First-principles data

[rev-vdW-DF2] adsorbed Mo(CO)4 on Mo(110): shortest Mo_ads–Mo_surf distance = 2.54 Å, nearest surface Mo distance from adsorbate C = 2.03 Å, nearest surface Mo distance from adsorbate O = 2.06 Å, longest Mo–C bond in the adsorbed species = 2.63 Å, longest C–O bond in the adsorbed species = 1.35 Å, Mo-O bond length of the adsorbed species = 2.25 Å
[rev-vdW-DF2] Mo(N(CH3)2)3(NH) adsorbed on Mo/N-terminated β-Mo2N(001): shortest Mo_ads–Mo_surf distance = 2.88 Å, nearest surface Mo distance from adsorbate N = 2.00 Å, longest Mo–N bond in the adsorbed species = 2.23 Å, longest C–N bond in the adsorbed species = 1.47 Å, Mo-C bond length of the adsorbed species = 2.69 Å